First-principles data

DFT-r2SCAN run on Cu(BF₄)F₂ in C2/m finished: ρ = 3.26 g/cm3, E_compound − E_competing phases = 25 meV per atom, cohesive energy = 4.22 eV atom⁻¹
DFT-r2SCAN run on Li₃YO₃ in Pm-3m finished: ρ = 3.02 g/cm3, E_compound − E_competing phases = 166 meV per atom, cohesive energy = 4.98 eV atom⁻¹
DFT-r2SCAN run on SrPt₄Si₄ in P4₂/nmc finished: ρ = 10.63 g/cm3, cohesive energy = 5.53 eV atom⁻¹, DOS at the Fermi level = 0.27 per eV per atom
DFT-PBE run on Cs₁₀Br₃Cl₇ in Cmmm finished: ρ = 1.87 g/cm3, E_compound − E_competing phases = 61 meV per atom, cohesive energy = 2.95 eV atom⁻¹
r2SCAN+rVV10 run on CsAg₂PS₄ in I222 finished: ρ = 4.19 g/cm3, cohesive energy = 3.45 eV atom⁻¹
DFT-r2SCAN run on Ca₂PdCuAs₂ in P-6m2 finished: ρ = 5.34 g/cm3, E_compound − E_competing phases = 1 meV per atom, cohesive energy = 3.98 eV atom⁻¹, DOS at the Fermi level = 0.22 per eV per atom
DFT-r2SCAN run on Sb₂O₃ in P4₁2₁2 finished: ρ = 4.82 g/cm3, cohesive energy = 4.09 eV atom⁻¹ [measured: Sb2O3 (orthorhombic (valentinite), Pccn): density 5.67 g/cm³ (298 K); Sb2O3 (phase not stated): cohesive energy 4.14 eV per atom (heats of formation)]
r2SCAN+rVV10 run on Na5LiBi2 in R3m finished: ρ = 4.38 g/cm3, E_compound − E_competing phases = 23 meV per atom, cohesive energy = 2.05 eV atom⁻¹
DFT-PBE run on TiFe3N in P4/mmm finished: ρ = 6.80 g/cm3, E_compound − E_competing phases = 127 meV per atom, cohesive energy = 5.62 eV atom⁻¹, DOS at the Fermi level = 0.65 per eV per atom
r2SCAN+U run on Na₂Cd₂O₃ in Imma finished: ρ = 4.99 g/cm3, E_compound − E_competing phases = 36 meV per atom
DFT-PBE run on CsPt₂ in Fd-3m finished: ρ = 12.91 g/cm3, E_compound − E_competing phases = 141 meV per atom, cohesive energy = 3.81 eV atom⁻¹, DOS at the Fermi level = 0.46 per eV per atom
r2SCAN+rVV10 run on AlS in R3m finished: ρ = 2.25 g/cm3, E_compound − E_competing phases = 39 meV per atom, cohesive energy = 4.42 eV atom⁻¹
r2SCAN+U run on KCoCl₃ in Pm-3m finished: ρ = 2.90 g/cm3, E_compound − E_competing phases = 33 meV per atom
DFT-r2SCAN run on bronze-phase TiO₂ finished: ρ = 3.67 g/cm3, E_compound − E_competing phases = 71 meV per atom, cohesive energy = 6.71 eV atom⁻¹ [measured: density 3.73 g/cm³ (TiO2(B), monoclinic); TiO2 (rutile, P42/mnm): cohesive energy 6.5805 eV per atom (0 K)]
r2SCAN+D4 run on Bi4Se3S3 in Pmc21 finished: ρ = 7.24 g/cm3, E_compound − E_competing phases = 12 meV per atom
r2SCAN+U run on MnSiF6 in P-31c finished: ρ = 3.52 g/cm3